Task: estimate the DFT-r2SCAN result for orthorhombic intermetallic Zr$_5$FeAu$_2$ [Cmcm, orthorhombic].
Answer: density 9.36 g/cm³, energy above competing phases 60 meV/atom, cohesive energy 5.32 eV/atom and states at Fermi level 0.84 per eV per atom

Task: estimate the r²SCAN+U result for monoclinic FePtInO$_5$ (iron platinum indium oxide) [P2$_1$, monoclinic].
Answer: density 8.21 g/cm³ and energy above competing phases 72 meV/atom

Task: estimate the r²SCAN+rVV10 result for monoclinic YbYI$_5$ (ytterbium yttrium iodide) [P2$_1$/c, monoclinic].
Answer: density 5.27 g/cm³, energy above competing phases 64 meV/atom and cohesive energy 3.59 eV/atom

Q: What does DFT-r2SCAN give for orthorhombic Y$_5$Si$_2$ (yttrium silicide) [Pnma, orthorhombic]?
A: The density is 4.33 g/cm³, the energy above competing phases is 37 meV/atom, the cohesive energy is 4.84 eV/atom and the states at Fermi level is 0.63 per eV per atom.

Q: What does DFT-r2SCAN give for orthorhombic K$_2$Mg$_2$Al$_2$(OH)F$_{11}$ [P2$_1$2$_1$2$_1$, orthorhombic]?
A: The density is 2.66 g/cm³, the energy above competing phases is 26 meV/atom and the cohesive energy is 4.89 eV/atom.

In the lab, Ga2O3 (C2/m) shows a cohesive energy of 4.94 eV per atom (heats of formation). In the lab, Ga2O3 (α (corundum), R-3c) shows a density of 6.4762 g/cm³ (297 K, X-ray density).
Q: What does r²SCAN+rVV10 give for orthorhombic gallium oxide [Cmc2$_1$, orthorhombic]?
A: The density is 4.43 g/cm³, the energy above competing phases is 133 meV/atom and the cohesive energy is 4.94 eV/atom.

Q: What does r²SCAN+U give for orthorhombic NiW$_2$O$_6$ (nickel tungsten oxide) [Pbcn, orthorhombic]?
A: The density is 8.74 g/cm³ and the energy above competing phases is 41 meV/atom.

Task: estimate the r²SCAN+rVV10 result for monoclinic YCu$_5$S$_4$ (yttrium copper sulfide) [Cc, monoclinic].
Answer: density 5.32 g/cm³, energy above competing phases 19 meV/atom and cohesive energy 4.50 eV/atom